Calculated properties

We ran r²SCAN on Y8AuSe4S3 (R-3m) and found that its band centre from the Fermi level (filled shells, S 3p) is -5.46 eV.
When In4As3Se (I-42m) is calculated with r2SCAN+rVV10, the band centre from the Fermi level (filled shells, As 4p) is -4.08 eV, the electrons per atom (filled shells, Se 4p) is 4.4 and the band centre from the Fermi level (filled shells, Se 4p) is -4.79 eV.